Simulation summary

r2SCAN+rVV10 run on Ba₂AsN₂ (C2/m) finished: nearest-neighbour N–N distance = 1.18 Å, shortest Ba–N distance = 2.95 Å, shortest Ba–As distance = 3.23 Å
r2SCAN+rVV10 run on EuZn2Sb2 (P-3m1) finished: shortest Zn–Sb distance = 2.69 Å, shortest Eu–Sb distance = 3.25 Å
r2SCAN+rVV10 run on C₂₃H₂₄Cl₂CoN₅O₂P (P1) finished: shortest P–O distance = 1.50 Å, shortest Co–O distance = 1.98 Å, shortest Co–Cl distance = 2.30 Å
r²SCAN run on Sc₂In₃ (P4/m) finished: nearest-neighbour In–In distance = 3.02 Å, shortest Sc–In distance = 3.03 Å
r2SCAN+U run on MgV₄O₈ (Pm) finished: shortest V–O distance = 1.80 Å, shortest Mg–O distance = 1.93 Å
r2SCAN+rVV10 run on Ba2AgTe4 (P-4m2) finished: shortest Ag–Te distance = 2.81 Å, nearest-neighbour Te–Te distance = 3.26 Å, shortest Ba–Te distance = 3.45 Å
r²SCAN run on La₄Sn₂N (I4/mmm) finished: shortest La–N distance = 2.50 Å, shortest La–Sn distance = 3.30 Å
r²SCAN run on SmPdTl (P6̄2m) finished: shortest Pd–Tl distance = 2.84 Å, shortest Sm–Pd distance = 3.07 Å